When Na3PO4·3H2O [R3, no. 146] is calculated with r2SCAN, the m*_DOS (electrons) is 0.48 m₀, the effective density of states for electrons at T = 300 K is 8.4e+18 cm^-3, the energy distance from the lowest conduction band to the next is 4.46 eV, the mh is 25 m₀, the hole density-of-states effective mass is 34 m₀ and the effective valence band density of states (300 K) is 5e+21 cm^-3.
When K4SnSiSe6 [P1, no. 1] is calculated with r2SCAN+rVV10, the m*_DOS (electrons) is 1.3 m₀, the effective density of states for electrons at T = 300 K is 3.9e+19 cm^-3, the energy distance from the lowest conduction band to the next is 0.71 eV, the mh is 4.0 m₀, the hole density-of-states effective mass is 7.2 m₀ and the effective valence band density of states (300 K) is 4.8e+20 cm^-3.
When Tl3TmBi2Se6 (thallium thulium bismuth selenide) [C2/m, no. 12] is calculated with r2SCAN+rVV10, the m*_DOS (electrons) is 0.38 m₀, the effective density of states for electrons at T = 300 K is 6e+18 cm^-3, the energy distance from the lowest conduction band to the next is 0.80 eV, the mh is 0.76 m₀, the hole density-of-states effective mass is 0.99 m₀ and the effective valence band density of states (300 K) is 2.5e+19 cm^-3.
We ran r2SCAN+rVV10 on Cm2Cl3 [C2/m, no. 12] and found that its m*_DOS (electrons) is 12 m₀, its effective density of states for electrons at T = 300 K is 1.1e+21 cm^-3, its energy offset of the next same-spin conduction band is 0.06 eV, its mh is 5.2 m₀, its hole density-of-states effective mass is 6.2 m₀ and its effective valence band density of states (300 K) is 3.9e+20 cm^-3.
We ran r2SCAN+rVV10 on C20H40Cl2CoN8O6 [P-1, no. 2] and found that its m*_DOS (electrons) is 9.8 m₀, its effective density of states for electrons at T = 300 K is 7.6e+20 cm^-3, its energy offset of the next same-spin conduction band is 1.44 eV, its ΔE from CBM to opposite-spin CBM is 1.77 eV, its hole density-of-states effective mass is 12 m₀ and its effective valence band density of states (300 K) is 9.9e+20 cm^-3.
We ran r2SCAN on SrP2TeO8 [P2_1/c, no. 14] and found that its m*_DOS (electrons) is 3.6 m₀, its effective density of states for electrons at T = 300 K is 1.7e+20 cm^-3, its energy distance from the lowest conduction band to the next is 0.04 eV, its mh is 7.7 m₀, its hole density-of-states effective mass is 8.5 m₀ and its effective valence band density of states (300 K) is 6.2e+20 cm^-3.
We ran r2SCAN+U+rVV10 on TiICl2 [Amm2, no. 38] and found that its m*_DOS (electrons) is 16 m₀, its effective density of states for electrons at T = 300 K is 1.5e+21 cm^-3, its energy offset of the next same-spin conduction band is 0.00 eV, its mh is 3.1 m₀, its hole density-of-states effective mass is 6.6 m₀ and its effective valence band density of states (300 K) is 4.2e+20 cm^-3.
We ran r2SCAN on CsNbO(P2O7) [P2_1/c, no. 14] and found that its m*_DOS (electrons) is 12 m₀, its effective density of states for electrons at T = 300 K is 1e+21 cm^-3, its energy distance from the lowest conduction band to the next is 0.00 eV, its mh is 14 m₀, its hole density-of-states effective mass is 13 m₀ and its effective valence band density of states (300 K) is 1.1e+21 cm^-3.
We ran r2SCAN+U+rVV10 on C10H26Co3N4O20P4 [P-1, no. 2] and found that its m*_DOS (electrons) is 17 m₀, its effective density of states for electrons at T = 300 K is 1.8e+21 cm^-3, its energy offset of the next same-spin conduction band is 0.00 eV, its ΔE from CBM to opposite-spin CBM is 0.04 eV, its mh is 14 m₀ and its hole density-of-states effective mass is 11 m₀.
When Nd2Cu2O5 (neodymium copper oxide) [Pbam, no. 55] is calculated with r2SCAN, the m*_DOS (electrons) is 2.4 m₀, the effective density of states for electrons at T = 300 K is 9.5e+19 cm^-3, the energy offset of the next same-spin conduction band is 0.00 eV, the mh is 2.2 m₀, the hole density-of-states effective mass is 7.7 m₀ and the effective valence band density of states (300 K) is 5.4e+20 cm^-3.
When Ba2SrMoO6 (barium strontium molybdenum oxide) [I4/m, no. 87] is calculated with r2SCAN, the m*_DOS (electrons) is 1.7 m₀, the effective density of states for electrons at T = 300 K is 5.7e+19 cm^-3, the energy distance from the lowest conduction band to the next is 0.70 eV, the mh is 5.0 m₀, the hole density-of-states effective mass is 14 m₀ and the effective valence band density of states (300 K) is 1.3e+21 cm^-3.
When C8H7EuO9S [P-1] is calculated with r2SCAN+rVV10, the m*_DOS (electrons) is 16 m₀, the effective density of states for electrons at T = 300 K is 1.7e+21 cm^-3, the energy offset of the next same-spin conduction band is 0.06 eV, the ΔE from CBM to opposite-spin CBM is 3.16 eV, the mh is 22 m₀ and the in-plane effective mass of holes is 17 m₀.
When K3YbSi2O7 [P6_3/mcm, no. 193] is calculated with r2SCAN, the m*_DOS (electrons) is 16 m₀, the effective density of states for electrons at T = 300 K is 1.6e+21 cm^-3, the energy offset of the next same-spin conduction band is 0.00 eV, the hole density-of-states effective mass is 21 m₀, the effective valence band density of states (300 K) is 2.3e+21 cm^-3 and the VB1–VB2 splitting in the spin channel of the VBM is 0.00 eV.
We ran r2SCAN+rVV10 on Cs2LiYBr6 (CLYB) [R-3m, no. 166] and found that its m*_DOS (electrons) is 2.0 m₀, its effective density of states for electrons at T = 300 K is 7.3e+19 cm^-3, its energy distance from the lowest conduction band to the next is 0.03 eV, its mh is 2.7 m₀, its hole density-of-states effective mass is 2.3 m₀ and its effective valence band density of states (300 K) is 8.8e+19 cm^-3.
We ran r2SCAN+rVV10 on Ba2ZnZrSe5 (barium zinc zirconium selenide) [Cmc2_1, no. 36] and found that its m*_DOS (electrons) is 0.97 m₀, its effective density of states for electrons at T = 300 K is 2.4e+19 cm^-3, its energy distance from the lowest conduction band to the next is 0.18 eV, its mh is 1.3 m₀, its hole density-of-states effective mass is 1.5 m₀ and its effective valence band density of states (300 K) is 4.4e+19 cm^-3.
We ran r2SCAN+rVV10 on C14H14Cl2CuN2 [P-1, no. 2] and found that its m*_DOS (electrons) is 15 m₀, its effective density of states for electrons at T = 300 K is 1.5e+21 cm^-3, its energy offset of the next same-spin conduction band is 0.00 eV, its mh is 4.4 m₀, its hole density-of-states effective mass is 4.8 m₀ and its effective valence band density of states (300 K) is 2.6e+20 cm^-3.